Sr₄Ag (Pm3̄m, #221)
functional: LDA
volume: 44.5 Å³/atom

PbBrI (P2₁/m, #11), -2% isotropic strain within the (100) plane
functional: r2SCAN+rVV10
longest distance from Pb to its first shell of neighbours: 3.217 Å
strain normal to the (100) plane: 2.111 %

BeCdSe₂ (Cm, #8)
functional: mBEEF
energy of formation: -0.72 eV/atom

MgTaPt₂ (Pmm2, #25)
functional: r2SCAN-L
density of states within about 0.2 eV of the Fermi level: 0.545 states/eV per atom
mean Fermi velocity: 5.251 10⁵ m/s